Within the study of adsorption in BEEF-vdW (on RPBE's structures), the (101) NbSiP surface (space group Pnma) is found to have a spread of the adsorption energy of H over BEEF-vdW's ensemble of 0.10 eV.
RuOs intermetallic (space group P-6m2) was studied in r2SCAN, where its magnetic moment equals 0.0 μB per atom.
TiSiAs (space group P4/nmm) was studied in r2SCAN, where its density equals 5.32 g/cm³, its energy above competing phases equals 50 meV/atom, its cohesive energy equals 4.73 eV/atom and its states at Fermi level equals 0.35 per eV per atom.
Within r2SCAN, the (11-20) surface of Ba3ZnO4 (space group R-3c) is found to have a surface energy of 0.8 J/m².
Th3P4-type La3Se4 was studied in r2SCAN, where its shear modulus equals 23 GPa and its Young's modulus equals 62 GPa.
Rb2Ni2C6O15 (space group R-3c) was studied in r2SCAN+U, where its volume equals 14 Å³ per atom.
Within HSE06, Ca2GaSbO6 (space group R-3) is found to have a computed band gap of 4.2 eV.
Within the study of a defect (r2SCAN, against HSE06's band edges), substitutional K on the Ba site (K_Ba) in ordered Ba0.5Sr0.5AlGeN3 (space group Pmc21) is found to have a defect's formation energy in mid-gap, under the growth that favours it of 0.38 eV.
Within r2SCAN, the (31-4) Ga2GeO5 surface (space group C2/c) is found to have a surface energy of 1.2 J/m².
Within r2SCAN, Cd4Be3Si3O12Te (space group P-43n) is found to have a density of 4.61 g/cm³, an energy above competing phases of -26 meV/atom and a cohesive energy of 5.27 eV/atom.
Within r2SCAN, a neutral missing O atom (v_O) in InPaO4 (indium protactinium oxide) (space group I41/a) (O-rich) is found to have a formation energy of 4.2 eV.
LaCo2Al3 (space group P6/mmm) was studied in r2SCAN, where its shear modulus equals 66 GPa and its Young's modulus equals 162 GPa.